Within r²SCAN+rVV10, a-Sn0.74In0.19Si0.07O1.91 (remark: a learned potential made the glass) is found to have a Cahill-Pohl minimum thermal conductivity at 300 K of 0.95 W/(m K), a Cahill-Pohl minimum thermal conductivity at high temperature of 1.1 W/(m K), a longitudinal speed of sound of 5.21 km/s and a transverse speed of sound of 2.65 km/s.
a-Si0.5Te0.5O2 was studied in r²SCAN+rVV10 (remark: a learned potential made the glass), where its Cahill-Pohl minimum thermal conductivity at 300 K equals 0.74 W/(m K), its Cahill-Pohl minimum thermal conductivity at high temperature equals 0.79 W/(m K), its longitudinal speed of sound equals 3.96 km/s and its transverse speed of sound equals 2.31 km/s.
a-Ti0.42Te0.58O2 was studied in r²SCAN+rVV10 (remark: a learned potential made the glass), where its Cahill-Pohl minimum thermal conductivity at 300 K equals 0.74 W/(m K), its Cahill-Pohl minimum thermal conductivity at high temperature equals 0.79 W/(m K), its longitudinal speed of sound equals 3.88 km/s and its transverse speed of sound equals 2.21 km/s.
amorphous Al82Y18 oxide was studied in r²SCAN+rVV10 (remark: a learned potential made the glass), where its Cahill-Pohl minimum thermal conductivity at 300 K equals 1.3 W/(m K), its Cahill-Pohl minimum thermal conductivity at high temperature equals 1.6 W/(m K), its longitudinal speed of sound equals 7.13 km/s and its transverse speed of sound equals 3.88 km/s.
amorphous Zn54Sn46 oxide was studied in r²SCAN+rVV10 (remark: a learned potential made the glass), where its Cahill-Pohl minimum thermal conductivity at 300 K equals 0.97 W/(m K), its Cahill-Pohl minimum thermal conductivity at high temperature equals 1.1 W/(m K), its longitudinal speed of sound equals 5.22 km/s and its transverse speed of sound equals 2.63 km/s.
Within r²SCAN+rVV10, amorphous Si59Al41 oxide (remark: a learned potential made the glass) is found to have a Cahill-Pohl minimum thermal conductivity at 300 K of 1.1 W/(m K), a Cahill-Pohl minimum thermal conductivity at high temperature of 1.3 W/(m K), a longitudinal speed of sound of 6.04 km/s and a transverse speed of sound of 3.59 km/s.
Within r²SCAN+rVV10, a-Sn0.74In0.15Zn0.11Ox (remark: a learned potential made the glass) is found to have a Cahill-Pohl minimum thermal conductivity at 300 K of 0.96 W/(m K), a Cahill-Pohl minimum thermal conductivity at high temperature of 1.1 W/(m K), a longitudinal speed of sound of 5.21 km/s and a transverse speed of sound of 2.66 km/s.
Within r²SCAN+rVV10, amorphous zirconium oxynitride (N/(N+O) = 0.5) (remark: a learned potential made the glass) is found to have a Cahill-Pohl minimum thermal conductivity at 300 K of 1.1 W/(m K), a Cahill-Pohl minimum thermal conductivity at high temperature of 1.2 W/(m K), a longitudinal speed of sound of 6.09 km/s and a transverse speed of sound of 3.19 km/s.